Task: estimate the r²SCAN result for Ba2HfO6Sn(311) in No. 225 (terminated by half a layer of Sn, with BaO3 beneath).
Answer: height of occupied surface states above the valence-band maximum (VBM) 0.56 eV, E_CBM − ESS (lowest unoccupied surface state) 0.43 eV and average surface stress (fxx + fyy)/2 (positive in tension) 0.2 N/m

Q: What does r2SCAN+U give for BaF4Mn(100) in No. 36 (BaF4Mn-terminated, with BaF4Mn beneath)?
A: The surface energy is 0.56 J/m².

Task: estimate the r2SCAN with HSE06 band edges result for K on Ba's site in Ba6SrZr(BO3)6 in R-3 (remark: further charges may be stable).
Answer: unpaired-spin count for q = 0 1 and unpaired-spin count for q = -1 0.00

Task: estimate the r²SCAN result for NaZn13-type Cu13La(100) (La-terminated, with 2 Cu beneath and, on the other side, terminated by 2 Cu, with 2 Cu and 5 Cu beneath).
Answer: avg. surface energy γs 1.53 J/m² and mean direction-averaged surface stress (tensile positive) 0.9 N/m